Simulation summary

We ran binary-encounter-Bethe (BEB) theory on G0W0 levels//ωB97X-D3(BJ) on gaseous IrO2I (name: iododioxoiridium) (remark: not checked against measurements) and found that its total ionisation cross section σ_ion for 70 eV electrons is 13.0 Å², its total ionisation cross section σ_ion for 100 eV electrons is 12.7 Å², its total ionisation cross section σ_ion for 200 eV electrons is 10.3 Å², its total ionisation cross section σ_ion for 500 eV electrons is 6.17 Å² and its total ionisation cross section σ_ion for 1000 eV electrons is 3.77 Å².
When the point defect Zr_{Al} in alpha-alumina (charge state q = 0, spin S = 1/2) is calculated with HSE06 (partly with r²SCAN force constants) + T-matrix (remark: not checked against measurements; leaves out scattering by the defect's spin or reorientation), the lowest-lying phonon scattering resonance frequency, phase-shift derived, sharp or broad is 4.2 THz.
When Re on Nb's site in ferroelectric LiNbO3 (R3c) is calculated with DD-RSH-CAM (remark: spin-orbit coupling matters here, and is left out; less sure for a partly filled d or f shell), the double donor level (2+/+) above E_v is 3.47 eV and the double donor level (2+/+) below E_c is 2.72 eV.
When the reaction SiCl3* → SiCl2* + Cl* on Rh(100) is calculated with harmonic transition-state theory on optB88-vdW//rev-vdW-DF2 (remark: the same calculation in rev-vdW-DF2 missed its lab check on barriers), the decadic logarithm of the forward rate coefficient in s⁻¹ at 200 °C is 11.8, the decadic logarithm of the forward rate coefficient in s⁻¹ at 300 °C is 11.9, the decadic logarithm of the forward rate coefficient in s⁻¹ at 400 °C is 11.9 and the lg(k_rev/s⁻¹) at 300 °C, site-normalised, unit coverages is 4.3.
We ran LDA + Kubo-Greenwood on PBEsol geometries on fluorine atoms randomly occupying iridium lattice sites in iridium (Fm-3m) (defect-to-lattice-site ratio 2.9:100, frozen ions, orientationally averaged) (remark: many defects may have changed form on relaxing; not fully relaxed) and found that its electrical resistivity in the T → 0 limit is 14.3 micro-ohm cm and its residual electrical resistivity normalized by defect concentration is 5.0 μΩ cm per % of sites.
We ran rev-vdW-DF2 on Ni(iPr-amd)2 adsorbed on Ni/Si-terminated NiSi(111) precovered with 3.9 CH3 per nm² (1.54 nm² cell, iPr-amd: N,N'-diisopropylacetamidinate) (remark: this method missed its lab check on clean surfaces; an adsorbed state may be short-lived; it binds differently on the clean surface) and found that its ΔE_ads relative to the clean surface (positive = weaker adsorption) is 2.48 eV.
When a freestanding (100) film of cubic-phase CeO2 (fluorite, space group Fm-3m) with a thickness of 6 cation layers (bare slab subjected to a biaxial strain of -2%) is calculated with r²SCAN+rVV10 (remark: this method missed its lab check), the cation layer 1–2 spacing change vs. bulk (layer 1 at surface, avg. of both sides) is 1.1 %, the cation layer 2–3 spacing change vs. bulk (layer 1 at surface, avg. of both sides) is 0.3 % and the cation layer 3–4 spacing change vs. bulk (layer 1 at surface, avg. of both sides) is 0.1 %.
When atomic Cl adsorbed on Si-terminated tetragonal MoSi2(112) precovered with 4.0 PF3 per nm² (1.24 nm² cell) is calculated with rev-vdW-DF2 (remark: this method missed its lab check on clean surfaces; the surface itself rearranges; the layer rearranges into a lower form than its reference; an adsorbed state may be short-lived; the layer has a lower arrangement that the search missed; the search may have missed a lower arrangement of the layer), the surface binding energy of the adsorbate, E_b (negative if bound) is -3.94 eV.
We ran r²SCAN on an O atom (bonded to 2 Ga and 2 Zn; 3.59 Å from the defect) at an O vacancy (charge 0; the missing O was bonded to 1 Ga and 2 Zn; nearest metals Zn at 1.4 Å, Ga at 1.7 Å, Zn at 1.9 Å, Ga at 3.1 Å and Ga at 3.4 Å) in amorphous Ga-Zn oxide (Ga:Zn = 1:1) (remark: such values missed their lab check; a learned potential made the glass) and found that its ¹⁷O quadrupole coupling C_Q (eQV_zz/h) is 2.45 MHz and its η (EFG) is 0.41.
We ran r²SCAN+rVV10 on wurtzite ZnO doped with Li on 4.17% of cation sites and charge-compensated by vacancies on 2.08% of the O sites (σ = 0, single SQS configuration, Zn46Li2O47) and found that its average effective coordination number of Zn is 3.9, its average bond distance of Zn to its bonded neighbors is 1.961 Å, its average effective coordination number of Li is 3.5, its average bond distance of Li to its bonded neighbors is 1.916 Å, its average effective coordination number of O is 4.0 and its average bond distance of O to its bonded neighbors is 1.961 Å.
We ran r²SCAN+rVV10 on the band of the Ga-O stretch of O bonded to three Ga and Zn (mixed with the Zn-O stretch of O bonded to three Ga and Zn; one mode per cell) at the reacting site before the step O-GaMe2* + H2O → O-GaMe(OH)* + CH4 (earlier: GaMe3 binds at O-H and loses Me as CH4) on amorphous InGaZnO4 with 6.9 OH per nm² (1.2 nm² cell) (remark: one small patch, and a learned potential made the glass; less sure, as it couples to atoms that were held) and found that its share of the assigned vibration in the band is 50 %.
We ran LAK on r²SCAN geometries on GaP (F-43m) with C on 1.56% of the Ga sites (3.9×10²⁰ cm⁻³) (periodic array of neutral dopants, at the undoped r2SCAN lattice, no spin-orbit coupling) (remark: not checked against measurements) and found that its C share of the CB edge is 5.0 % and its conduction band edge spin splitting (minority minus majority) is 0.010 eV.
When wurtzite GaN co-doped with Zn (16.7% of cation sites) and Si (16.7% of cation sites) ((0001) thin film, in-plane biaxial strain 0%, one Ga32Zn8Si8N48 quasirandom supercell, homogeneous ferroelectric switching along the path through the planar h-BN-like configuration) is calculated with LDA (remark: the same calculation in r2SCAN+rVV10 missed its lab check; real films switch at far lower fields), the homogeneous-switching coercive field from the path's steepest slope, forward is 46.0 MV/cm and the homogeneous-switching coercive field from the path's steepest slope, backward is 46.6 MV/cm.
We ran HSE on interstitial H in amorphous In-Hf oxide (In:Hf = 5:1) (155-atom sample no. 1, Fermi level at the conduction band minimum, against ½H2) (remark: a learned potential made the glass; the activation energy is too high, to judge by measurements on In-Ga-Zn oxides) and found that its formation plus migration energy for long-range diffusion, from the lowest-energy site, charge state +1 is 0.30 eV.
When Zr on Si's site at the Frank partial of interstitial type in Si (Fd-3m) (Burgers vector 1/3⟨111⟩, line along ⟨110⟩, fault plane (111), core structure: 5/7 ring, with every atom fourfold, one defect per 15.4 Å of line) is calculated with dielectric-dependent r²SCAN hybrid on r²SCAN geometries (remark: the same calculation in r2SCAN missed its lab check), the E_b to the dislocation (q = 0, E_b > 0 attractive) is 2.27 eV.
We ran HSE06 on r²SCAN geometries on a Ga atom (bonded to 4 O at 1.83 to 1.89 Å) in amorphous In-Ga-Zn oxide (In:Ga:Zn = 3:2:1) (defect-free, quenched sample 6) (remark: such values missed their lab check; a learned potential made the glass) and found that its C_Q (e²qQ/h) of ⁷¹Ga is -18.5 MHz.